Computed values

When Cd2 O6 Sb1 Sc1 (space group P21/c, no. 14) (temperature: 300, mass of: Cd, mass: 40.1) is calculated with Boltzmann equation in r²SCAN, with Cd's mass set to 40.1, the mean lattice thermal conductivity at 300 K by the Boltzmann equation in r2SCAN, with one element's mass changed is 4.84 W/(m K), the lattice thermal conductivity in its best direction at 300 K by the Boltzmann equation in r2SCAN, with one element's mass changed is 5.25 W/(m K), the lattice thermal conductivity in its worst direction at 300 K by the Boltzmann equation in r2SCAN, with one element's mass changed is 4.26 W/(m K), the ratio of the best direction's lattice thermal conductivity to the worst's at 300 K by the Boltzmann equation in r2SCAN, with one element's mass changed is 1.23, the mean lattice thermal conductivity with one isotope of each element at 300 K by the Boltzmann equation in r2SCAN, with one element's mass changed is 4.85 W/(m K) and the mean width of the phonons, as a share of their frequency, at 300 K by the Boltzmann equation in r2SCAN, with one element's mass changed is 2.57 %. We ran r²SCAN+rVV10 on Ce3 O14 Th4 (space group C2/m, no. 12) and found that its bulk modulus is 199 GPa. When Au4 Mg1 Sc3 (space group R-3m, no. 166) is calculated with r²SCAN+rVV10, the density is 10.51 g/cm³, the energy above competing phases is -4 meV/atom, the cohesive energy is 4.50 eV/atom and the states at Fermi level is 0.47 per eV per atom. When orthorhombic Ca2Si (space group Pnma) (start: HSE06) is calculated with G0W0@HSE06, the least direct gap by G0W0 from HSE06 is 0.79 eV and the excess of the least direct gap over the band gap by G0W0 from HSE06 is 0.00 eV. Experimentally, it has a band gap of 0.9 eV (298 K, from conductivity slope or optical absorption edge, not stated which). We ran r2SCAN on PdAuSb2 (space group P-3m1) and found that its magnetic moment is 0.00 μB per atom. When beta-Si3N4 (space group P63/m, no. 176) is calculated with r²SCAN+rVV10, the computed band gap is 4.96 eV. Experiment gives Si3N4 (amorphous) a band gap of 5.0 eV (stoichiometric). We ran r²SCAN+rVV10 on the (001) surface plane of Hg5 Pb1 (space group Pmmn, no. 59) and found that its surface energy is 0.50 J/m². We ran HSE06, on the structure from r²SCAN+U on O4 V1 Zn2 (space group Imma, no. 74) and found that its electronic permittivity is 4.68. When rhombohedral Bi2Te3 (space group R-3m, no. 166) (temperature: 300) is calculated with r²SCAN+D4, the lattice thermal conductivity along c at 300 K by the Boltzmann equation in r2SCAN is 0.72 W/(m K). In the lab, it shows a thermal conductivity of 0.007 W/(cm K) (along c, 298 K). When BaIn2F8 (space group C2/m) is calculated with Boltzmann equation in r²SCAN, the share of the lattice thermal conductivity that is tunnelling between modes at 300 K by the Boltzmann equation in r2SCAN is 17.00 %, the ratio of the best direction's lattice thermal conductivity to the worst's at 300 K by the Boltzmann equation in r2SCAN is 1.51, the lattice thermal conductivity in its worst direction at 300 K by the Boltzmann equation in r2SCAN is 2.36 W/(m K), the mean width of the phonons, as a share of their frequency, at 300 K by the Boltzmann equation in r2SCAN is 4.47 % and the mean lattice thermal conductivity in r2SCAN at 300 K is 2.94 W/(m K). When Ca3 Mo1 O6 (space group R-3, no. 148) is calculated with r²SCANh, the static dielectric constant is 15.6. We ran r2SCAN on B1 Mn6 Si2 (space group P-62m, no. 189) and found that its density is 6.53 g/cm³ and its cohesive energy is 4.09 eV/atom. When Sr3Ga2P4 (space group C2/c) is calculated with Boltzmann equation in r²SCAN, the share of the lattice thermal conductivity that is tunnelling between modes at 300 K by the Boltzmann equation in r2SCAN is 7.48 %, the ratio of the best direction's lattice thermal conductivity to the worst's at 300 K by the Boltzmann equation in r2SCAN is 1.30, the lattice thermal conductivity in its worst direction at 300 K by the Boltzmann equation in r2SCAN is 1.98 W/(m K), the mean width of the phonons, as a share of their frequency, at 300 K by the Boltzmann equation in r2SCAN is 1.70 % and the mean lattice thermal conductivity in r2SCAN at 300 K is 2.35 W/(m K). When the (001) surface of AgCu2NbSe4 (space group P-42m) is calculated with r2SCAN, the ionization energy is 4.49 eV. We ran r2SCAN on the (101) surface plane of Mo1 Si1 Zr1 (space group Pnma, no. 62) and found that its surface energy is 2.35 J/m². We ran r2SCAN on eulytite (Bi4Si3O12) and found that its density is 6.74 g/cm³, its energy above competing phases is -24 meV/atom and its cohesive energy is 5.19 eV/atom. When it is measured, the density is 6.76 g/cm³ (eulytite, X-ray density).